| compound | system | method | B-C distance (bond that the reaction forms) [Å] | B-C Mayer bond order (bond that the reaction forms) |
|---|---|---|---|---|
| first-order saddle point on the gas-phase ligand-exchange pathway from Co(CH<sub>2</sub>CHCH<sub>2</sub>)(CO)<sub>3</sub> + BCl<sub>3</sub> to CoCl(CO)<sub>3</sub> + BCl<sub>2</sub>CH<sub>2</sub>CHCH<sub>2</sub> | singlet path, step 2 of 2 | ωB97X-V | 1.57 | 1.15 |